Calculated properties

Formula; Space group; Method; Remark; Energy of mixing from FePt4 and FePd4 in the I4/m structure [meV/atom]
FePd2Pt2; Cm; DFT-LDA; doubtful: it includes the strain energy of another functional's geometry; -12.54